Calculations on rhombohedral NiAgCu3 [R3m] with MACE-MPA-0 (machine-learned potential) yield an elastic constant C44 of 39.72 GPa, a Poisson's ratio ν_H in the Hill approximation of 0.338, a longitudinal wave speed c_L in a polycrystal of 4.568 km/s, a transverse elastic wave velocity in the polycrystal of 2.259 km/s and a θ_D from elastic constants of 319.9 K.